First-principles data

compound; symmetry; case; theory; remark; result
TaV2C2; R-3m; interstitial Al; r²SCAN; -; "Al binding energy (one added atom) -3.13 eV; voltage on addition of one Al atom -1.04 V; change in cell volume induced by one extra aluminum atom 16.6 Å³; Δμ_tot of the cell upon incorporation of a single Al atom 3.3 μB"
Hf4Co2Cd5; P2/m, No. 10; Al interstitial defect (Al(i)); r²SCAN; with one Cd atom pushed out of its site, with the framework broken; Al binding energy (one added atom) -0.09 eV